{"formula": "2H-SiC", "sg": "P63mc", "case": "neutral silicon on the carbon site (Si_C), Si-rich limit, 48-atom supercell", "xc": "DFT-PBEsol", "formation energy E_f [eV]": 3.54}
{"formula": "monoclinic SiGe", "sg": "Cm", "case": "neutral silicon vacancy (V_Si) (next to 2 Ge and 2 Si), Ge-rich limit, 36-atom supercell", "xc": "SevenNet-l3i5 (machine-learned potential)", "formation energy E_f [eV]": 2.22}
{"formula": "trigonal Zr2CN", "sg": "P-3m1", "case": "neutral zirconium vacancy (V_Zr) (next to 3 C and 3 N), 36-atom cell, chemical potentials of the pure elements", "xc": "DFT-PBEsol", "remark": "doubtful: it includes the strain energy of another functional's geometry", "formation energy E_f [eV]": 6.54}
{"formula": "trigonal Ga2AlP2As", "sg": "P3m1", "case": "neutral arsenic vacancy (V_As), 24-atom cell, chemical potentials of the pure elements", "xc": "DFT (LDA)", "remark": "doubtful: it includes the strain energy of another functional's geometry", "formation energy E_f [eV]": 3.73}
{"formula": "Si-II", "case": "neutral vacancy (V_Si), 32-atom cell, chemical potentials of the pure elements", "xc": "DFT-PBEsol", "formation energy E_f [eV]": 1.13, "experiment": "Si (Fd-3m): vacancy formation energy = 3.6 eV (error 0.5 eV)"}
{"formula": "tetragonal LiRh2Si2", "sg": "P4/mbm", "case": "neutral lithium on the silicon site (Li_Si), 30-atom cell, chemical potentials of the pure elements", "xc": "DFT (LDA)", "remark": "doubtful: it includes the strain energy of another functional's geometry", "formation energy E_f [eV]": 0.06}
{"formula": "monoclinic LiPbOI", "sg": "C2/m", "case": "neutral interstitial iodine (I_i), 24-atom cell, chemical potentials of the pure elements", "xc": "PW91", "formation energy E_f [eV]": 0.70}
{"formula": "AgCu7O4", "sg": "P2/m", "case": "neutral Cu vacancy (site 2 of 4), 24-atom cell, from the pure elements", "xc": "DFT (LDA)", "remark": "doubtful: it includes the strain energy of another functional's geometry", "formation energy E_f [eV]": 0.90}
{"formula": "tetragonal PbSnO2", "sg": "I-4m2", "case": "neutral lead vacancy (V_Pb), 32-atom cell, chemical potentials of the pure elements", "xc": "rVV10", "formation energy E_f [eV]": 2.72}
{"formula": "trigonal InAl2Sb3", "sg": "P3m1", "case": "neutral interstitial indium (In_i), 36-atom cell, chemical potentials of the pure elements", "xc": "r2SCAN+rVV10", "remark": "doubtful: it includes the strain energy of another functional's geometry", "formation energy E_f [eV]": 2.18}
{"formula": "orthorhombic WB4", "sg": "Immm", "case": "neutral boron vacancy (V_B), W-rich limit, 40-atom supercell", "xc": "DFT-PBEsol", "formation energy E_f [eV]": 2.21}
{"formula": "tetragonal Li6O2ClBr", "sg": "P4/mmm", "case": "neutral lithium vacancy (V_Li) (10-fold site), 30-atom cell, chemical potentials of the pure elements", "xc": "AM05", "formation energy E_f [eV]": 3.81}
{"formula": "SrBiTe2F", "case": "neutral tellurium on the bismuth site (Te_Bi) in a sheet, 20-atom cell, chemical potentials of the pure elements", "xc": "DFT (r2SCAN)", "remark": "doubtful: it includes the strain energy of another functional's geometry", "formation energy E_f [eV]": 1.32}
{"formula": "trigonal GeSi14C", "sg": "P3m1", "case": "neutral silicon vacancy (V_Si) (site 3 of 14), 48-atom cell, chemical potentials of the pure elements", "xc": "DFT-PBEsol", "formation energy E_f [eV]": 2.77}
{"formula": "rhombohedral Al2AsSb", "sg": "R3m", "case": "neutral arsenic on the antimony site (As_Sb), 28-atom cell, chemical potentials of the pure elements", "xc": "revPBE+D3(BJ)", "remark": "doubtful: it includes the strain energy of another functional's geometry", "formation energy E_f [eV]": -0.68}
{"formula": "trigonal In4Ga2As5Sb", "sg": "P3m1", "case": "neutral antimony on the arsenic site (Sb_As) (site 1 of 5), 36-atom cell, chemical potentials of the pure elements", "xc": "DFT (LDA)", "remark": "doubtful: it includes the strain energy of another functional's geometry", "formation energy E_f [eV]": -0.14}
{"formula": "hexagonal NaPt3B", "sg": "P6/mmm", "case": "neutral hydrogen at an interstitial site (H_i), 30-atom cell, chemical potentials of the pure elements", "xc": "AM05", "remark": "doubtful: it includes the strain energy of another functional's geometry", "formation energy E_f [eV]": -0.04}
{"formula": "monoclinic Sc2TaNbO8", "sg": "P2", "case": "neutral scandium vacancy (V_Sc) (site 2 of 2), 24-atom cell, chemical potentials of the pure elements", "xc": "MACE-MPA-0+D3(BJ) (machine-learned potential)", "formation energy E_f [eV]": 14.21}
{"formula": "monoclinic SnGe2O6", "sg": "C2", "case": "neutral interstitial germanium (Ge_i), 36-atom cell, chemical potentials of the pure elements", "xc": "DFT (r2SCAN)", "formation energy E_f [eV]": 1.84}
{"formula": "trigonal ZrTi2N3", "sg": "P-3m1", "case": "neutral nitrogen vacancy (V_N) (next to 6 Ti), 24-atom cell, chemical potentials of the pure elements", "xc": "PET-OMat-S (machine-learned potential)", "formation energy E_f [eV]": 2.71}
{"formula": "rock-salt LiBr", "sg": "Fm-3m", "case": "neutral Br vacancy, 54-atom cell, Li-rich", "xc": "DFT-PBE", "formation energy E_f [eV]": 0.87}
{"formula": "monoclinic NbTe2", "sg": "C2/m", "case": "neutral Nb vacancy (site 1 of 2), 27-atom cell, Nb-rich", "xc": "DFT-PBE", "remark": "doubtful: it includes the strain energy of another functional's geometry", "formation energy E_f [eV]": 2.67}
{"formula": "triclinic HfZrTi4N6", "sg": "P-1", "case": "neutral oxygen at an interstitial site (O_i), 24-atom cell, chemical potentials of the pure elements", "xc": "r2SCAN+D3(BJ)-ATM", "remark": "doubtful: it includes the strain energy of another functional's geometry", "formation energy E_f [eV]": 1.00}
{"formula": "kyanite (Al2SiO5)", "sg": "P-1", "case": "neutral aluminum on the silicon site (Al_Si) (site 1 of 2), 32-atom cell, chemical potentials of the pure elements", "xc": "MACE-MPA-0 (machine-learned potential)", "formation energy E_f [eV]": 1.41}
{"formula": "rhombohedral Sc3AlO6", "sg": "R3", "case": "neutral oxygen vacancy (V_O) (site 2 of 2), 40-atom cell, chemical potentials of the pure elements", "xc": "DFT (LDA)", "remark": "doubtful: it includes the strain energy of another functional's geometry", "formation energy E_f [eV]": 7.21}
{"formula": "Ta2Nb4C3", "sg": "C2/m", "case": "neutral Nb vacancy (site 2 of 2), 27-atom cell, from the pure elements", "xc": "DFT-PBE", "remark": "doubtful: it includes the strain energy of another functional's geometry", "formation energy E_f [eV]": 4.84}
{"formula": "rhombohedral In2TeSe", "sg": "R3m", "case": "neutral tellurium vacancy (V_Te), 28-atom cell, chemical potentials of the pure elements", "xc": "PBE+D3(BJ)", "formation energy E_f [eV]": 1.48}
{"formula": "SnGe9Si6", "sg": "P3m1", "case": "neutral Ge vacancy (site 8 of 9), 48-atom cell, from the pure elements", "xc": "rev-vdW-DF2", "remark": "doubtful: it includes the strain energy of another functional's geometry", "formation energy E_f [eV]": 2.54}
{"formula": "trigonal PdTeSe", "sg": "P3m1", "case": "neutral tellurium vacancy (V_Te), 27-atom cell, chemical potentials of the pure elements", "xc": "DFT (r2SCAN)", "remark": "doubtful: it includes the strain energy of another functional's geometry", "formation energy E_f [eV]": 1.45}
{"formula": "triclinic Hf4TiS10", "sg": "P-1", "case": "neutral hydrogen at an interstitial site (H_i), 30-atom cell, chemical potentials of the pure elements", "xc": "MACE-MPA-0 (machine-learned potential)", "remark": "doubtful: it includes the strain energy of another functional's geometry", "formation energy E_f [eV]": 0.14}
{"formula": "hexagonal TiW2CN2", "sg": "P-6m2", "case": "neutral tungsten on the titanium site (W_Ti), 24-atom cell, chemical potentials of the pure elements", "xc": "DFT (r2SCAN)", "formation energy E_f [eV]": 2.38}
{"formula": "monoclinic Al2SbBi", "sg": "Pm", "case": "neutral antimony on the aluminum site (Sb_Al) (site 6 of 6), 24-atom cell, chemical potentials of the pure elements", "xc": "PBE+D3", "remark": "doubtful: it includes the strain energy of another functional's geometry", "formation energy E_f [eV]": 1.84}